Calculated properties

Cu in Fm3̄m, no. 225, Ru solute atom at an Cu lattice site, coherent TB on (111), | r²SCAN (remark: this method missed its lab check) | change in fault energy per 1% of sites, estimated for a dilute random solid solution 1.3 mJ/m²
CC(O)CHCO on Co(0001) | RPBE//rev-vdW-DF2 (remark: the same calculation in rev-vdW-DF2 missed its lab check) | ΔE_form with CH₄, H₂O and H₂ gases as the energy reference 8.24 eV
amorphous In-Ga-Zn oxide (In:Ga:Zn = 3:1:2), O vacancy (charge +1; the missing O was bonded to 1 In, 1 Ga and 2 Zn; nearest metals In at 1.8 Å, Zn at 2.2 Å, Zn at 2.6 Å, Ga at 3.0 Å and Ga at 3.6 Å) | HSE06 (remark: not checked against measurements; a learned potential made the glass) | energy with respect to the mean of the two adjacent charge states (positive means this state is never stable) 0.68 eV
bare W(110), C atom (in C2H5Zn; bonded to 3 H and C) of reacted ZnEt2 (split into C2H5Zn (on W) and C2H5 (on W)), coverage 0.88 per nm² | PBEsol ΔSCF on r2SCAN+rVV10 geometries (remark: its lab check passed, but had no case like this; other products may be lower; a charge-transfer final state, so the main line may lie higher) | binding energy Eb of the carbon 1s level with respect to the Fermi energy after calibration to one experimental line 284.30 eV
the reaction cyclo[CH(O)CH2CH2CHCHCH]* → chd* + O* on Ru(0001), chd: 1,3-cyclohexadiene | rev-vdW-DF2 (remark: this method missed its lab check) | ETS − EIS, with the adsorbed reactant as initial state 0.63 eV
Mo(110) surface covered by half a monolayer of oxygen on triply coordinated sites in a (2×1) pattern, reaction Ru(dmbd)(CO)3 → C9H9O3Ru* + H* (by C-H scission, on the surface's metal atoms; Ru(dmbd)(CO)3 = tricarbonyl(2,3-dimethylbutadiene)ruthenium), A = 1.12 nm², P = 10 Pa | transition-state theory on r2SCAN+rVV10 (remark: this method missed its lab check on sticking probabilities; assumes that the H is carried off; includes a rearrangement of the surface; with estimated vibrations) | log10 of the net rate per site in s⁻¹ at 150 °C, ignoring competing reactions -8.2 | log10 of the net rate per site in s⁻¹ at 250 °C, ignoring competing reactions -4.1 | log10 of the net rate per site in s⁻¹ at 350 °C, ignoring competing reactions -1.3 | log10 of the net rate per site in s⁻¹ at 450 °C, ignoring competing reactions -0.2
OH-terminated amorphous TiO₂ (4.1 OH nm⁻²), tricarbonyl(trimethylenemethane)ruthenium adsorbed on a full inhibitor layer of pyridine (bound by pyridine + H* → C5H6N*; 1.4 per nm²), less one molecule per cell,, A = 1.46 nm², P = 10 Pa | transition-state theory on ωB97M-V//r2SCAN+rVV10 (remark: not checked against measurements; one patch of a glass that a learned potential made; with estimated vibrations) | log10(equilibrium coverage) of the molecularly adsorbed species at 250 °C, as a fraction of sites and with reactions neglected -7.8
amorphous phase of In-Ga-Zn-O with 5:1:6 cation stoichiometry, O atom (neighbours Ga at 1.88 Å (which has 4 O), Zn at 2.00 Å (4 O), Zn at 2.01 Å (4 O), Zn at 2.18 Å (4 O)), non-defective cell, melt-quench realization 1, spectrum broadened by 1 eV, photon energies calibrated using the experimental ZnO peak | LAK with a full core hole on r2SCAN geometries (remark: not checked against measurements; a learned potential made the glass) | O K-edge XANES peak height (absolute cross section, peak 1 of 3) 1.08 Mb | O K-edge XAS intensity at the top of peak 2 of 3 (as a cross section) 1.06 Mb | peak absorption cross section σ_peak at the oxygen K edge (3rd peak out of 3) 0.47 Mb
normal-density amorphous SiO₂ generated by bond switching, reaction Si-O + H2O → Si-OH + H-O of one molecule with one Si-O bond, 3 typical bonds, averaged | PBE0-D3(BJ) on r2SCAN+rVV10 geometries (remark: the same calculation in r2SCAN+rVV10 missed its lab check on reaction energies; the glass is a bond-switching model; at some sites the attacked bond doesn't fully break) | energy of the product minus that of the free molecule plus the empty glass 0.52 eV
F_O in amorphous In-Zn oxide (In:Zn = 1:5), site average | HSE06 (remark: a learned potential made the glass; not checked against measurements; some of its traps are shallow in r2SCAN, and may ionise in a larger cell) | (+/−) transition level below the conduction band -0.93 eV
organosilicate glass (SiCOH) with one methyl group to each Si (modelled as Si22C22O33H66), reaction Si-CH3 + NH3 → Si-NH2 + CH4 of one molecule with one Si-CH3 bond, at one 1.84 Å bond picked for a low transition state, with the attacked Si bonded to 3 O and 1 C, and the leaving C to 3 H and 1 Si at angles of 110°, 111° and 113° to the bond, with the molecule beside it, before it reacts | r2SCAN+rVV10 (remark: the glass is a bond-switching model) | internuclear distance r between the attacked silicon and the leaving carbon 1.84 Å | distance from the molecule-derived N to the attacked Si site 4.11 Å | r(N_mol···H_transferred) 1.02 Å | r(leaving C···transferred H) 3.03 Å
W₂N in I4₁/amd, no. 141, random substitution of tungsten by aluminum, 6.2 defects per 100 lattice sites, i.e. 9% of the W sublattice | r2SCAN on PBEsol geometries | DOS at EF 0.43 states/(eV atom)
free-standing (111) slab of polar orthorhombic (Pca21) HfO₂ with 5 cation layers, polar axis: c, adsorbed H₂O: 5 per face, cell area: 45 Å² | LDA on r2SCAN+rVV10 geometries (remark: the same calculation in r2SCAN+rVV10 missed its lab check; includes the effect of the field from its faces' net charge) | E_ads per H₂O on the clean slab (negative if exothermic) -1.459 eV
alpha-GeSe in Pnma, Si on Ge's site | r2SCAN+rVV10 with HSE06 band edges | single stable charge state of the dopant 0.00 e
V_O defect in a stack of a-Al₂O₃ sandwiched between TiN(001) electrodes, with added O at an areal density of 5.2 nm⁻², interface #1, 3.9 Å from the electrode's outermost atomic layer, in amorphous Al₂O₃, CN = 3 (Al), 8.6×10¹³/cm² | HSE06 (remark: one site in one model; not checked against measurements) | formation energy at the Fermi energy of the electrode, using the O₂ molecule as the chemical potential reference 4.23 eV | ΔE(O at this site → O interstitial inside the metal electrode), negative if downhill 5.97 eV | O scavenging energy, site to pre-existing electrode N vacancy (negative if favorable) -0.23 eV | ΔE_seg of O from this site to the nearer interface (negative = favourable) 2.22 eV
W((CH3)3CN)2(CH3NCH2)(N(CH3)2) adsorbed on Si-terminated tetragonal WSi2(112) | optB88-vdW//rev-vdW-DF2 (remark: the same calculation in rev-vdW-DF2 missed its lab check) | formation energy referenced to solid W and gas-phase CH₄, NH₃ and H₂ 6.98 eV
amorphous In-Ga-Zn oxide (In:Ga:Zn = 1:2:1), In atom (bonded to 5 O; 3.41 Å from the defect) at an O vacancy holding one H (charge +1; as H on metal; the missing O was bonded to 1 In and 2 Ga; nearest metals Ga at 1.9 Å, In at 2.0 Å, Ga at 2.9 Å, In at 3.1 Å and Zn at 3.3 Å) | HSE06 on r2SCAN geometries (remark: such values missed their lab check, which had only other elements; a learned potential made the glass; includes a lasting rearrangement of the glass) | ¹¹⁵In C_Q 182 MHz
Si(001)-(2×1) with no spectator adsorbates around the reaction site, reaction SiH2* → SiH* + H* (decomposition of an adsorbed fragment; the group's H moves to a surface Si atom that is two bonds from its site) bridging the two atoms of one dimer (Si and Ge), surface cell area 2.36 nm² | rev-vdW-DF2//r2SCAN+rVV10 (remark: not checked against measurements; the path was followed in a higher electronic state) | net energy change on reaction, ΔE 0.10 eV
amorphous phase of In-Ga-Zn-O with 1:1:2 cation stoichiometry, O atom (bonded to 1 Ga and 2 Zn; 2.50 Å from the defect) at interstitial H (charge -1; as H on metal; nearest metals Zn at 1.7 Å, In at 2.0 Å, Zn at 2.5 Å, Ga at 3.1 Å and Zn at 3.1 Å) | r²SCAN (remark: not checked against measurements; a learned potential made the glass; usually not the lowest form at this charge; without the cell's charged background, about 0.2 eV higher per unit of positive charge; with the core hole its sign may differ) | initial-state chemical shift of the O 1s binding energy from its mean in the defect-free film -0.40 eV | defect-induced initial-state shift in the O 1s binding energy of the same atom -0.12 eV
amorphous Si3N4 with 4.3 NH2 and 4.3 NH per nm², reaction N-H* + HfI4 → N-HfI3* + HI at a full inhibitor layer of acetic acid (bound by AcOH + NH2* → C2H3O2* + NH3; 4.3 per nm²), less one molecule per cell,, 1.16 nm² cell | r2SCAN+rVV10 (remark: one patch of a glass that a learned potential made; the slab has a lower form) | dTS(Hf–N), reacting atoms 2.08 Å | dTS(N–H), reacting atoms 1.70 Å | dTS(Hf–I), reacting atoms 3.77 Å | dTS(H–I), reacting atoms 1.72 Å
porous organosilicate glass (SiCOH) with a CH3:Si ratio of 2:3 (Si₂₇C₁₈O₄₅H₅₄ model), reaction Si-CH3 + H2 → Si-H + CH4 of one molecule with one Si-CH3 bond, at one 1.83 Å bond picked for a low product, with the attacked Si bonded to 3 O and 1 C, and the leaving C to 3 H and 1 Si at angles of 110°, 110° and 111° to the bond, at the transition state | r2SCAN+rVV10 (remark: the glass is a bond-switching model; other bonds change too) | q_Bader(attacked Si) 3.20 e | Bader charge on the leaving C atom -0.56 e | Bader charge of the molecule-derived attacking H -0.52 e | Bader charge of the transferred hydrogen 0.12 e
reaction HCl* + O* → OH* + Cl* on Al/Sc-terminated Al₃Sc(111) | r2SCAN+rVV10//rev-vdW-DF2 (remark: the same calculation in rev-vdW-DF2 missed its lab check) | Ea relative to separately adsorbed reactants 0.15 eV
Mo adatom on freestanding pristine 1H-MoS₂ monolayer, biaxially stretched by 2% | HSE06+rVV10 on r2SCAN+rVV10 geometries (remark: not checked against measurements; assumes that the spin changes freely) | activation energy for penetration of the sheet from its lowest-energy site 1.80 eV
gas-phase reaction BMe2(NEt2) → BMe2(NHEt) + C2H4 | ωB97M-V//PBE0-D3(BJ) (remark: not checked against measurements) | single-step enthalpy barrier at 298 K 341.8 kJ mol⁻¹ | Gibbs free energy of activation at 298 K and 1 bar (one step) 342 kJ mol⁻¹ | Gibbs free energy of activation at 500 K and 1 bar (one step) 341 kJ mol⁻¹ | Gibbs free energy of activation at 700 K and 1 bar (one step) 339 kJ mol⁻¹